Computed values

Compound & Symmetry & System & Functional & Surface formation energy [J m-2] \\
\hline
Y$_{3}$Pt$_{4}$Al$_{7}$ & C2/m & (40$\bar{1}$) surface & r²SCAN & 1.57 \\
Ac$_{2}$Ti$_{3}$O$_{9}$ & P$\bar{3}$m1 & (11$\bar{2}$1) surface & r²SCAN & 1.04 \\